At the r²SCAN level, Ca2Zn3CdGa2Al2 [C2] shows a mean interatomic distance between zinc and its 5 nearest neighbouring atoms of 2.616 Å and a mean interatomic distance between cadmium and its 5 nearest neighbouring atoms of 2.696 Å.